compound; space group; method; result
TlAcI; R-3m; r2SCAN+rVV10; "mean Bader charge (Tl) -1.01 e; mean Bader charge (Ac) 1.77 e; mean Bader charge (I) -0.75 e"
Hf2TiNi2Pd2As4; Pm; r2SCAN meta-GGA; "mean Bader charge (Hf) 1.73 e; mean Bader charge (Ti) 1.41 e; mean Bader charge (Ni) -0.13 e; mean Bader charge (Pd) -0.48 e; mean Bader charge (As) -0.91 e"
MgZrNiRh; F-43m; r2SCAN meta-GGA; "mean Bader charge (Mg) 1.57 e; mean Bader charge (Zr) 1.55 e; mean Bader charge (Ni) -1.16 e; mean Bader charge (Rh) -1.96 e"
Mo4MnSiB2; I4/mcm; r2SCAN meta-GGA; "mean Bader charge (Mo) 0.52 e; mean Bader charge (Mn) 0.54 e; mean Bader charge (Si) -0.78 e; mean Bader charge (B) -0.92 e"
Fe3Co4; Cm; r2SCAN meta-GGA; "mean Bader charge (Fe) 0.17 e; mean Bader charge (Co) -0.13 e"
Sc2AgSn4; I4/mmm; r2SCAN meta-GGA; "mean Bader charge (Sc) 1.45 e; mean Bader charge (Ag) -0.45 e; mean Bader charge (Sn) -0.61 e"
CsRbTeSe3; C2/m; r2SCAN+rVV10; "mean Bader charge (Cs) 0.80 e; mean Bader charge (Rb) 0.81 e; mean Bader charge (Te) 0.74 e; mean Bader charge (Se) -0.78 e"
Rb2ZrTiS5; Cmc21; r2SCAN+rVV10; "mean Bader charge (Rb) 0.82 e; mean Bader charge (Zr) 2.12 e; mean Bader charge (Ti) 1.79 e; mean Bader charge (S) -1.11 e"
Ni4Rh; I4/m; r2SCAN meta-GGA; "mean Bader charge (Ni) 0.08 e; mean Bader charge (Rh) -0.32 e"
CaTi4S8; R-3m; r2SCAN meta-GGA; "mean Bader charge (Ca) 1.47 e; mean Bader charge (Ti) 1.82 e; mean Bader charge (S) -1.09 e"
KPbRhBr6; P-31c; r2SCAN+rVV10; "mean Bader charge (K) 0.85 e; mean Bader charge (Pb) 1.20 e; mean Bader charge (Rh) 0.76 e; mean Bader charge (Br) -0.47 e"
La6Ag2O; P2_1/c; r2SCAN meta-GGA; "mean Bader charge (La) 0.82 e; mean Bader charge (Ag) -1.68 e; mean Bader charge (O) -1.45 e"
FeCo2Ir; P4/mmm; r2SCAN meta-GGA; "mean Bader charge (Fe) 0.47 e; mean Bader charge (Co) 0.21 e; mean Bader charge (Ir) -0.88 e"
Tl4I3F; Immm; r2SCAN+rVV10; "mean Bader charge (Tl) 0.64 e; mean Bader charge (I) -0.59 e; mean Bader charge (F) -0.80 e"
Rh2GeSb; Pmc21; r2SCAN meta-GGA; "mean Bader charge (Rh) -0.46 e; mean Bader charge (Ge) 0.39 e; mean Bader charge (Sb) 0.54 e"
K2ReO4; C2/m; r2SCAN meta-GGA; "mean Bader charge (K) 0.87 e; mean Bader charge (Re) 2.57 e; mean Bader charge (O) -1.08 e"